With BEEF-vdW on rev-vdW-DF2 geometries, we obtain for an ordered monolayer of the sulfonic acid C4H10O3S (R-SO3H → RSO3* + H*, R = butyl, H* on a surface anion) on bare (0001) surface of α-Al₂O₃ (coverage 5.11 molecules nm⁻², 1 per surface cell) (remark: not checked against measurements) a reaction energy per molecule relative to the uncoated surface and gas-phase molecules (negative = favorable) of -2.14 eV.
Calculations on an ordered monolayer of the thiol C12H23F3S (R-SH → RS* + H*, R = 12,12,12-trifluorododecyl, H* on a surface anion) on bare Cu2O(111) (3.23 molecules per nm², 1 per cell) with optB88-vdW on rev-vdW-DF2 geometries (remark: not checked against measurements; a non-stoichiometric surface may be more stable; includes a rearrangement of the surface) yield a reaction energy per molecule relative to the uncoated surface and gas-phase molecules (negative = favorable) of -3.11 eV.
With r2SCAN+rVV10 on rev-vdW-DF2 geometries, we obtain for an ordered monolayer of the phosphonic acid C11H26NO3P (R-PO(OH)2 → RPO3H* + ½ H2, R = 11-aminoundecyl) on bare Cu(111) substrate (coverage 3.64 molecules nm⁻², 1 per surface cell) (remark: not checked against measurements) a reaction energy per molecule relative to the uncoated surface and gas-phase molecules (negative = favorable) of -2.60 eV and a substrate work function before coating of 4.95 eV.
Calculations on an ordered monolayer of the phosphonic acid C11H25O4P (R-PO(OH)2 → RPO3H* + H*, R = 11-hydroxyundecyl, H* on a surface anion) on bare (001) surface of the monoclinic polymorph of HfO₂ (coverage 2.53 molecules nm⁻², 2 per surface cell) with r2SCAN+rVV10 on rev-vdW-DF2 geometries (remark: not checked against measurements; protons moved, so the layer isn't quite the equation's product; includes a rearrangement of the surface) yield a reaction energy per molecule relative to the uncoated surface and gas-phase molecules (negative = favorable) of -5.14 eV.
With rev-vdW-DF2, we obtain for an ordered monolayer of the thiol C11H24OS (R-SH → RS* + ½ H2, R = 11-hydroxyundecyl) on bare W(110) substrate (coverage 3.54 molecules nm⁻², 1 per surface cell) (remark: not checked against measurements) a reaction energy per molecule relative to the uncoated surface and gas-phase molecules (negative = favorable) of -3.40 eV, a monolayer formation energy per unit area from the uncoated surface and the gas (negative if favourable) of -12.0 eV/nm² and a substrate work function before coating of 5.07 eV.
With optB88-vdW on rev-vdW-DF2 geometries, we obtain for an ordered monolayer of the silanetriol C2H8O3Si (O-H* + R-Si(OH)3 → O-Si(OH)2R* + H2O, R = ethyl) on α-quartz SiO₂(0001) slab with a geminal hydroxyl coverage of 9.7 OH/nm² (coverage 3.25 molecules nm⁻², 2 per surface cell) (remark: not checked against measurements; the silanes aren't cross-linked) a reaction energy per molecule relative to the uncoated surface and gas-phase molecules (negative = favorable) of -0.74 eV.
With rev-vdW-DF2, we obtain for an ordered monolayer of the thiol C10H5F17S (R-SH → RS* + H*, R = 1H,1H,2H,2H-perfluorodecyl, H* on a surface anion) on bare anatase TiO2(101) (2.58 molecules per nm², 1 per cell) (remark: not checked against measurements; protons moved, so the layer isn't quite the equation's product) a reaction energy per molecule relative to the uncoated surface and gas-phase molecules (negative = favorable) of -1.51 eV and a monolayer formation energy per unit area from the uncoated surface and the gas (negative if favourable) of -3.9 eV/nm².
Calculations on an ordered monolayer of the thiol C2H6S (R-SH → RS* + ½ H2, R = ethyl) on bare Au(111) substrate (coverage 3.92 molecules nm⁻², 2 per surface cell) with rev-vdW-DF2 (remark: not checked against measurements; without the metal adatoms that real thiolates bind; without the herringbone reconstruction) yield a reaction energy per molecule relative to the uncoated surface and gas-phase molecules (negative = favorable) of -0.66 eV and a monolayer formation energy per unit area from the uncoated surface and the gas (negative if favourable) of -2.6 eV/nm².
With optB88-vdW on rev-vdW-DF2 geometries, we obtain for an ordered monolayer of the thiol C11H24S (R-SH → RS* + ½ H2, R = undecyl) on clean (100) facet of TiN (coverage 3.74 molecules nm⁻², 1 per surface cell) (remark: not checked against measurements) a reaction energy per molecule relative to the uncoated surface and gas-phase molecules (negative = favorable) of -2.43 eV.
With r2SCAN+rVV10 on rev-vdW-DF2 geometries, we obtain for an ordered monolayer of the carboxylic acid C13H10O2 (R-COOH → RCOO* + ½ H2, R = biphenyl-4-yl) on bare Ru(0001) substrate (coverage 3.97 molecules nm⁻², 2 per surface cell) (remark: not checked against measurements) a reaction energy per molecule relative to the uncoated surface and gas-phase molecules (negative = favorable) of -2.19 eV and a substrate work function before coating of 5.17 eV.
Calculations on an ordered monolayer of the carboxylic acid C13H26O2 (R-COOH → RCOO* + ½ H2, R = dodecyl) on bare Co(0001) (4.76 molecules per nm², 1 per cell) with BEEF-vdW on rev-vdW-DF2 geometries (remark: not checked against measurements) yield a reaction energy per molecule relative to the uncoated surface and gas-phase molecules (negative = favorable) of -1.52 eV and a substrate work function before coating of 5.14 eV.
With optB88-vdW on rev-vdW-DF2 geometries, we obtain for an ordered monolayer of the thiol C8H18S (R-SH → RS* + ½ H2, R = octyl) on bare Mo(110) substrate (coverage 4.09 molecules nm⁻², 2 per surface cell) (remark: not checked against measurements) a reaction energy per molecule relative to the uncoated surface and gas-phase molecules (negative = favorable) of -3.26 eV.
With optB88-vdW on rev-vdW-DF2 geometries, we obtain for an ordered monolayer of the alkene C14H28 (Si-H* + R-CH=CH2 → Si-CH2CH2R*, R = dodecyl) on H–Si(111) (one H on each surface Si) (coverage 3.13 molecules nm⁻², 2 per surface cell) (remark: not checked against measurements) a reaction energy per molecule relative to the uncoated surface and gas-phase molecules (negative = favorable) of -2.68 eV.
Calculations on an ordered monolayer of the alcohol C10H5F17O (R-OH → RO* + H*, R = 1H,1H,2H,2H-perfluorodecyl, H* on a surface anion) on bare (001) surface of the monoclinic polymorph of WO₃ (coverage 3.69 molecules nm⁻², 2 per surface cell) with optB88-vdW on rev-vdW-DF2 geometries (remark: not checked against measurements; protons moved, so the layer isn't quite the equation's product) yield a reaction energy per molecule relative to the uncoated surface and gas-phase molecules (negative = favorable) of -2.43 eV.